DFT results

| crystal | space group | system | theory | remark | result |
|---|---|---|---|---|---|
| AuAlF6 | R-3 | on the lattice of CuAlF6 | PBEsol+D3(BJ) | doubtful: a missing or small moment may come from starting with too little spin, or none | density of electronic states g(E) within roughly 0.2 eV on either side of the Fermi level 1.334 states/eV per atom |
| rhombohedral RbCrS2 | #160 | - | GGA-PBEsol | - | lowest q = 0 optical phonon frequency ν_opt (minus sign if imaginary) 87.25 cm-1 |
| tetragonal ordered Ga0.5Al0.5Sb | #122 | - | GGA-PBEsol | doubtful | relative permittivity ε_r (electronic contribution, averaged over directions) 15.29; zero-frequency electronic refractive index (directional average) 3.910 |
| cubic MgSc2Ir | #225 | - | PET-OMAD-S (machine-learned potential) | - | volume 18 Å3/atom |
| B5P2AsBi2 | C2 | - | GGA-PBEsol | - | B_0 125 GPa |
| tetragonal Cu2MgGeSe4 | #121 | - | OFR2 | doubtful: the gap is so narrow that the bands may be inverted | hole effective mass (harmonic mean over directions) 0.170 m0 |
| beta-krypton(II) fluoride | - | at 0.5 GPa | r2SCAN+rVV10 | - | lowest q = 0 optical phonon frequency ν_opt (minus sign if imaginary) 34.97 cm-1 |
| orthorhombic AgHS | #39 | +1.5% biaxial strain in the (100) plane | HSE06+D3 | - | calculated band gap E_g 3.0 eV |